Simulation summary

* CdPb$_{2}$Zn$_{2}$Se$_{5}$ [R3m], keeping the CdHg$_{2}$Zn$_{2}$Se$_{5}$ lattice: r²SCAN (remark: without LO-TO splitting) top zone-centre optical mode 252 1/cm
* CaN6 [P21/m]: HSE06 volume per atom 13.7 Å³ per atom
* Mn$_{2}$CoSn [F-43m]: MACE-MPA-0 (machine-learned potential) lowest ω$_{opt}$(Γ) (< 0 if imaginary) 151.2 1/cm
* ordered In$_{0.75}$Ga$_{0.25}$Se$_{0.5}$S$_{0.5}$ [R3m]: rVV10 lowest ω$_{opt}$(Γ) (< 0 if imaginary) 20.60 1/cm